Within r2SCAN molecular dynamics, the recoil ejection of TiF from the surface of initially bare TiN(100), then modified (N replaced by 3 F: 1.4 per nm²) (kick along the outward normal to the group TiF as a whole, which has 4 Ti-N and 1 Ti-F bonds to the surface and whose Ti lies 1.79 Å below the highest atom, 0.71 nm² cell at 0 K, one trajectory after a recoil of 8.397 eV) is found to have a maximum atomic displacement in the slab as the TiF clears the surface of 0.21 Å.